Simulation summary

ωB97M-V//ωB97X-D3(BJ) gives the gas-phase dissociation ZrFCl3⁻ → ZrFCl2 + Cl⁻ (remark: not checked against measurements) a ΔE_diss(0 K) of 2.78 eV. ωB97M-V//ωB97X-D3(BJ) predicts that the gas-phase dissociation Te(SiMe3)⁺ → Te⁺ + SiMe3 (remark: not checked against measurements) has a ΔE_diss(0 K) of 4.04 eV. ωB97M-V//ωB97X-D3(BJ) gives the gas-phase dissociation MoO2(acac)⁺ → MoO(acac)⁺ + O (acac: acetylacetonato) (remark: not checked against measurements) a ΔE_diss(0 K) of 5.58 eV. ωB97M-V//ωB97X-D3(BJ) gives the gas-phase dissociation ZnH(NiPr2)⁺ → Zn(NiPr2) + H⁺ (remark: not checked against measurements) a ΔE_diss(0 K) of 9.78 eV. ωB97M-V//ωB97X-D3(BJ) gives the gas-phase dissociation Hhfac⁺ → CF3C(O)CHC(CF2)OH⁺ + F (parent molecule: hexafluoroacetylacetone (enol)) (remark: not checked against measurements) a ΔE_diss(0 K) of 3.16 eV. ωB97M-V//ωB97X-D3(BJ) predicts that the gas-phase dissociation Ir(MeCp)2⁺ → Ir(MeCp) + MeCp⁺ (remark: not checked against measurements; a ground state's spin is unsure) has a ΔE_diss(0 K) of 8.80 eV. ωB97M-V//ωB97X-D3(BJ) gives the gas-phase dissociation Ta(NtBu)Cl⁺ → Ta(NtBu)⁺ + Cl (remark: not checked against measurements; a ground state's spin is unsure; spin-contaminated) a ΔE_diss(0 K) of 4.44 eV. ωB97M-V//ωB97X-D3(BJ) predicts that the gas-phase dissociation TaF4(NHMe)⁺ → TaF3(NHMe)⁺ + F (remark: not checked against measurements) has a ΔE_diss(0 K) of 3.47 eV. ωB97M-V//ωB97X-D3(BJ) gives MoF₂Cl₃⁻(g) → MoF₂Cl₂(g) + Cl⁻(g) (remark: not checked against measurements) a ΔE_diss(0 K) of 2.70 eV. ωB97M-V//ωB97X-D3(BJ) gives the gas-phase dissociation Cu(NHMe)⁻ → Cu⁻ + NHMe (remark: not checked against measurements) a ΔE_diss(0 K) of 1.73 eV. ωB97M-V//ωB97X-D3(BJ) gives RhO(OH)⁻(g) → Rh(OH)(g) + O⁻(g) (remark: not checked against measurements; unsure, as CCSD(T) disagrees) a ΔE_diss(0 K) of 4.73 eV. ωB97M-V//ωB97X-D3(BJ) gives RuO₂(OH)⁻(g) → RuO(OH)(g) + O⁻(g) (remark: not checked against measurements; unsure, as CCSD(T) disagrees; a ground state's spin is unsure) a ΔE_diss(0 K) of 5.82 eV.